Calculated properties

| crystal | space group | method | result |
|---|---|---|---|
| RaBaMgH6 | P3m1 | HSE06 | calculated energy band gap 3.84 eV |
| cubic CaHfF6 | - | r²SCAN | total magnetic moment per atom 0.00 μB per atom |
| P2 Re1(20-1) surface | C2/m | r²SCAN | work function φ 5.20 eV |
| Ir2 Zr1 | I41/amd | r²SCAN | theoretical density 16.26 g/cm3; E_hull (compound itself excluded from the hull) -4 meV atom⁻¹; atomisation energy per atom 7.51 eV per atom; N(EF) 0.52 per eV per atom |